W2Ru (P-3m1), on the lattice of V2Ru by r2SCAN+rVV10 -> average DOS within approximately ±0.2 eV of the Fermi level 0.859 states/eV per atom
HfPd2In (P4/mmm, tetragonal) by PBEsol -> average DOS within approximately ±0.2 eV of the Fermi level 0.507 states/eV per atom, Fermi velocity averaged over the Fermi surface 4.090 10⁵ m/s